First-principles data

Compound & System & Functional & Remark & Result \\
\hline
hydroxyl-terminated beta-Ga$_2$O$_3$ (010) surface carrying 5.8 OH/nm² at terminal sites and 5.8 OH/nm² at bridging sites & C atom (in C2H5S; bonded to 3 H and C) of the adsorbed product of the step OH* + EtSH → SEt* + H2O, coverage 0.73 per nm² & r2SCAN on r2SCAN+rVV10 geometries & the product may have lower forms & Bader charge of C (ground state) 0.01 e; Bader charge of C (with the core hole, counting its charge) -1.10 e; adsorbate's gain of Bader electrons with the core hole (which overstates the charge transfer) 0.13 \\
the aqueous equilibrium [PO2(OH)2]⁻ ⇌ [PO3(OH)]²⁻ + H⁺ & - & LC-ωPBE-D3(BJ)/SMD//B3LYP-D4 with no outer waters and a literature proton hydration energy & the same calculation in ωB97M-V/SMD missed its lab check; the method's mean absolute error on like measurements is 4.1 log units & pKa at 25 °C 13.7 \\
bare W(110) & reaction MoO2Cl2 → MoO2Cl* + Cl* at a full inhibitor layer of bis(dimethylamino)dimethylsilane (bound by SiMe2(NMe2)2 → SiC4H12N* + C2H6N*; 1.3 per nm²), 1.48 nm² cell & optB88-vdW//r2SCAN+rVV10 & not checked against measurements; other bonds change too & reaction energy (from the separated reactants to the adsorbed products) -3.75 eV \\
an isolated pair of neutral Sr and Nb atoms & lowest electronic state found, head-on collision, by centre-of-mass energy & scalar-relativistic CCSD(T) & not checked against measurements & distance of closest approach (at 3000 eV) 0.4641 Å \\